DFT results

amorphous InGaZnO4 with 6.9 OH groups/nm², O atom (bonded to 2 O) of intact adsorbed O3, coverage 0.86 per nm² by HSE06 ΔSCF on r2SCAN+rVV10 geometries (remark: not checked against measurements; one small patch, and a learned potential made the glass; the surface is metastable, as it has a lower form; a bond of the surface opens; less sure, as electrons probably drifted into a level that the hole pulls down) => core-level O 1s binding-energy shift (relative to O bonded to 2 O in gaseous O3) -7.72 eV